First-principles data

Task: estimate the r²SCAN on HSE06 geometries result for a nickel dopant on an yttrium site (Ni_Y) in cubic yttria (Ia-3, no. 206) (charge -2, spin 1/2, on the Y site with 6 O at a mean 2.28 Å, about C1 symmetry, nucleus: Ni with 3 O at 2.01 to 2.06 Å, part of the defect and with the most spin) (remark: transition-metal guests' couplings missed their lab check; much of the isotropic part may be the PAW potential's error; the orbital term is left out, and may be large).
Answer: isotropic ⁶¹Ni hyperfine interaction 151 MHz